When PtRh₂MgB (#123) is calculated with r2SCAN, the D(E_F) is 0.69 per eV per atom.
When titanium(I) fluoride (#166) is calculated with r2SCAN+U+rVV10, the D(E_F) is 0.14 per eV per atom.
When PdNi₂Si₂ (#12) is calculated with r2SCAN, the D(E_F) is 0.28 per eV per atom.
We ran r2SCAN+U on V₄Mg₂O₉ (#15) and found that its D(E_F) is 0.14 per eV per atom.
We ran r2SCAN on CrHfC (#189) and found that its D(E_F) is 0.27 per eV per atom.
We ran r2SCAN on Ba2RhIrIn4 (Amm2) and found that its D(E_F) is 0.45 per eV per atom.
We ran r2SCAN on Zr4Ru5In (P4/mmm) and found that its D(E_F) is 0.22 per eV per atom.
We ran r2SCAN on Fe7RhN2 (Fm-3m) and found that its D(E_F) is 0.56 per eV per atom.
We ran r2SCAN on CuMg₁₁Sr (#12) and found that its D(E_F) is 0.48 per eV per atom.
When Co₃V₂Si (#194) is calculated with r2SCAN, the D(E_F) is 0.86 per eV per atom.
We ran r2SCAN on Co₄MgSc₅ (#123) and found that its D(E_F) is 0.37 per eV per atom.
We ran r2SCAN on Ir₄Zr₂MgY (#166) and found that its D(E_F) is 0.39 per eV per atom.
When ZnCo₂Fe (#123) is calculated with r2SCAN, the D(E_F) is 0.40 per eV per atom.
We ran r2SCAN on Ga₂AgIr₂ (#127) and found that its D(E_F) is 0.39 per eV per atom.
We ran r2SCAN on Y6Ag5Zn (Cmmm) and found that its D(E_F) is 0.54 per eV per atom.
We ran r2SCAN on Ru4ZnAl5 (P4/mmm) and found that its D(E_F) is 0.58 per eV per atom.